DFT results

With r2SCAN+rVV10 shifted to the HSE06 gap, we obtain for ZnSb2F12 (P-1) a long-wavelength limit of the optical refractive index n∞ of 1.49, a high-frequency dielectric constant ε∞ of 2.23, a n at 589 nm of 1.50, a long-wavelength birefringence of 0.005, a refractive-index anisotropy at 589 nm of 0.005 and an Abbe number (νd) of 75. With r2SCAN+rVV10 shifted to the HSE06 gap, we obtain for C10H16MgO14 (P2/m) a long-wavelength limit of the optical refractive index n∞ of 1.67, a high-frequency dielectric constant ε∞ of 2.78, a n at 589 nm of 1.70, a long-wavelength birefringence of 0.337, a refractive-index anisotropy at 589 nm of 0.374 and an Abbe number (νd) of 24. Calculations on CaCoF5 (C2/m) with r2SCAN+U shifted to the HSE06 gap yield a long-wavelength limit of the optical refractive index n∞ of 1.50, a high-frequency dielectric constant ε∞ of 2.24, a n at 589 nm of 1.52, a long-wavelength birefringence of 0.092, a refractive-index anisotropy at 589 nm of 0.104 and an Abbe number (νd) of 34. Calculations on Cs2LiSrCl5 (Cmc21) with r2SCAN+rVV10 shifted to the HSE06 gap yield a long-wavelength limit of the optical refractive index n∞ of 1.61, a high-frequency dielectric constant ε∞ of 2.60, a n at 589 nm of 1.63, a long-wavelength birefringence of 0.015, a refractive-index anisotropy at 589 nm of 0.015 and an Abbe number (νd) of 50.